tetragonal thorium oxyselenide in P4/nmm, no. 129 | HSE06 with spin–orbit coupling | undoped conductivity σ divided by scattering time τ at 900 K: 0.00080 ×10¹⁸ per Ω m s
B2 rhodium aluminide in Pm-3m, no. 221 | HSE06 with spin–orbit coupling | undoped conductivity σ divided by scattering time τ at 300 K: 530 ×10¹⁸ per Ω m s | undoped conductivity σ divided by scattering time τ at 600 K: 530 ×10¹⁸ per Ω m s | undoped conductivity σ divided by scattering time τ at 900 K: 530 ×10¹⁸ per Ω m s
monoclinic Ca2GaGeN in P21/m, no. 11 | HSE06 with spin–orbit coupling | relaxation-time-normalized electrical conductivity of the undoped crystal along its most conductive axis at 300 K: 0.0027 ×10¹⁸ per Ω m s | relaxation-time-normalized electrical conductivity of the undoped crystal along its most conductive axis at 600 K: 0.42 ×10¹⁸ per Ω m s | relaxation-time-normalized electrical conductivity of the undoped crystal along its most conductive axis at 900 K: 2.9 ×10¹⁸ per Ω m s | undoped electrical conductivity over relaxation time along the second principal axis at 300 K: 0.00050 ×10¹⁸ per Ω m s | undoped electrical conductivity over relaxation time along the second principal axis at 600 K: 0.072 ×10¹⁸ per Ω m s | undoped electrical conductivity over relaxation time along the second principal axis at 900 K: 0.45 ×10¹⁸ per Ω m s
La2ZnSnS5 in Cmc21 | r²SCAN with spin–orbit coupling (remark: The undoped crystal's own electrons and holes change the coefficient by 10 μV/K or more up to 10¹⁹ per cm³ at 900 K, and the second set's often at heavier doping and lower temperature too. Those values hang on the gap, and on giving electrons and holes the same relaxation time. r2SCAN usually makes a gap too narrow. HSE06 gives these bands a gap of 1.09 eV) | a-axis electrical conductivity per relaxation time σ/τ of the undoped material at 600 K: 0.0036 ×10¹⁸ per Ω m s | a-axis electrical conductivity per relaxation time σ/τ of the undoped material at 900 K: 0.084 ×10¹⁸ per Ω m s | intrinsic σ/τ along b at 600 K: 0.0019 ×10¹⁸ per Ω m s | intrinsic σ/τ along b at 900 K: 0.042 ×10¹⁸ per Ω m s | intrinsic c-axis conductivity normalised by the relaxation time τ at 600 K: 0.0031 ×10¹⁸ per Ω m s | intrinsic c-axis conductivity normalised by the relaxation time τ at 900 K: 0.070 ×10¹⁸ per Ω m s